Simulation summary

- zircon-type ZrSiO₄, complex formed by a N-on-O substitution and an Y-on-Zr substitution (NO–YZr): hybrid DFT (HSE06) (remark: N_O–Y_Zr(+4) may not be converged; the host may rearrange around N_O–Y_Zr(+4); shallow levels aren't counted) max. stable charge state 4 e
- 4H-silicon carbide [P6₃mc], complex formed by an Al-on-Si substitution and antisite C on the Si sublattice (AlSi–CSi): hybrid DFT (HSE06) (remark: shallow levels aren't counted) max. stable charge state 0 e, lowest stable net charge -1 e
- theta-Al2O3 [C2/m], N on O's site next to a vacancy of Al: hybrid DFT (HSE06) (remark: N_O–v_Al(+4) may not be converged; N_O–v_Al can rearrange into a lower defect; shallow levels aren't counted) max. stable charge state 4 e
- polar orthorhombic hafnia [Pca2₁], complex formed by a Si-on-Hf substitution and interstitial H (Si_{Hf}–Hᵢ): hybrid DFT (HSE06) (remark: shallow levels aren't counted) max. stable charge state 1 e, lowest stable net charge -1 e
- alpha-quartz silicon dioxide [P3₂21], complex formed by a Zr-on-Si substitution and interstitial H (Zr_{Si}–Hᵢ): hybrid DFT (HSE06) (remark: shallow levels aren't counted) max. stable charge state 1 e, lowest stable net charge -1 e
- β-Si3N4 [P63/m], Mg on Si's site next to P on Si's site: hybrid DFT (HSE06) (remark: shallow levels aren't counted) max. stable charge state 1 e, lowest stable net charge -3 e
- wurtzite ZnO [P63mc], interstitial H next to interstitial H: hybrid DFT (HSE06) (remark: shallow levels aren't counted) max. stable charge state 2 e, lowest stable net charge 0 e
- monoclinic ZrO2 [P21/c], Ti on Zr's site: hybrid DFT (HSE06) (remark: the host may rearrange around Ti_Zr(+2); shallow levels aren't counted) max. stable charge state 2 e